At the r²SCAN+rVV10 level, the reaction nPrCOOH → C4H7O* + O* + H* (in which further bonds part too; nPrCOOH = butanoic acid) on bare Mo(110) (1.12 nm² cell) shows a dTS(O–H) of the bond cleaved in the reaction of 1.24 Å, a lower bound on the imaginary frequency of the transition state of 1383 cm⁻¹ and a ZPE correction to the transition-state energy, relative to the separated reactants of -0.24 eV.